Computed values

PET-OMat-S (machine-learned potential) predicts that CaPd₅AlGa (space group Cmcm, No. 63) has a ΔH_f of -0.74 eV/atom.
DFT (r2SCAN) predicts that HfMn₂AsP (space group P4/mmm, No. 123) has a volume per atom of 13.8 Å³ per atom.